compound  space group  case  functional  remark  result
antimony  Pm-3m  r2SCAN-relaxed structure  r²SCAN with spin–orbit coupling + Boltzmann transport with a constant relaxation time  the same calculation in r2SCAN missed its lab check on Hall coefficients for a constant mean free path; without dispersion, so weakly bound layers or chains may lie too far apart; the lattice has imaginary phonons at 295 K in one or more functionals  ordinary Hall coefficient for ωcτ ≪ 1 at 295 K (RH < 0 for electrons) 0.213 ×10⁻¹⁰ m³/C
h-BN  P63/mmc  Rh on B's site  G₀W₀@r²SCAN + r²SCAN+rVV10 relaxation energies  less sure for a partly filled d or f shell; a charge may not be stable; an unsure finite-size correction; the host's gap may be too narrow; not converged with the cell's size; not checked against measurements  transition level ε(+1/+2) measured from the VBM 0.07 eV; transition level ε(-3/-2) measured from the VBM 5.73 eV
bare Ru(0001)  -  reaction SiMe2(nBu)(NMe2) → C8H20NSi* + H* (by C-H scission; SiMe2(nBu)(NMe2) = butyl(dimethylamino)dimethylsilane), 1.01 nm² cell  RPBE//r²SCAN+rVV10  r2SCAN+rVV10 missed its lab check on barriers; crowded by its periodic images  ΔE‡ (from the adsorbed state) 0.59 eV; transition-state energy relative to the separated reactants 1.57 eV
TiSi2  Fddd  interstitial Pt  PBEsol on r²SCAN geometries  not checked against measurements  heat of solution of Pt from bulk platinum 1.76 eV
SiI2* -> SiI* + I* on IrSi(011) with Si termination, in the b < a < c setting  -  -  optB88-vdW//rev-vdW-DF2  not checked against measurements; an adsorbate has partly split  surface reaction energy ΔE, each adsorbate in its own cell -0.02 eV
[Te(C6H5O7)(OH)4]- (solvent: water)  -  octahedral, singlet, ligand bound by 1 alcohol O and 1 carboxyl O, protonated at carboxyl O; ligand, in any protonation state: citrate  ωB97M-V/SMD//B3LYP-D4 with no outer waters  -  Wiberg bond order from Te to the ligand's alcohol O 0.58; Wiberg bond order between tellurium and the coordinated carboxyl oxygen 0.46; smallest Wiberg bond order among the Te–OH bonds 0.61; WBI_max(Te–OH) 0.68
melt-quenched amorphous InGaZnO4 (quench rate 3 K/ps)  -  O atom (bonded to 1 In and 2 Ga; 2.58 Å from the defect) at an O vacancy holding one H (charge -1; as H on metal; the missing O was bonded to 3 In; nearest metals In at 1.9 Å, In at 1.9 Å, In at 2.0 Å, Zn at 2.9 Å and Ga at 3.5 Å)  LAK on r²SCAN geometries  such values missed their lab check; a learned potential made the glass; metals trap two of the electrons, and in HSE06 such forms are almost never as stable as charge +1; includes a lasting rearrangement of the glass  ¹⁷O QCC (C_Q) 5.73 MHz
3-atom Cu cluster on β-Si3N4(0001) with 6.0 Si-H and 6.0 NH per nm²  -  most stable three-dimensional or standing geometry  r²SCAN+rVV10  -  minimum intra-cluster Cu-Cu bond length 2.30 Å; nearest-neighbour distance to surface H 1.74 Å; Q_Bader of the cluster -0.02 e; net spin magnetisation of the cluster by Hirshfeld partitioning 0.8 μ_B; metal–support adhesion energy of the whole cluster, with the free cluster held in its adsorbed shape (positive if bound) 1.89 eV